First-principles data

At the PET-OMat-S (machine-learned potential) level, orthorhombic Ti6Mn3TlSn2 (Cmmm, no. 65) shows a G_Hill of 26.27 GPa, an isotropic Young's modulus in the Voigt–Reuss–Hill (VRH) scheme of 72.46 GPa, a ν_VRH of 0.379, an aggregate compressional wave velocity V_P of 4.260 km s⁻¹, a polycrystalline transverse sound velocity of 1.880 km s⁻¹ and a Debye temperature from elastic constants of 247.5 K.
At the r²SCAN level, cubic ordered In0.25Al0.75As (P-43m, no. 215) (+1.6% uniaxial strain along [001]) (remark: without LO-TO splitting) shows a top zone-centre optical mode of 369 cm-1.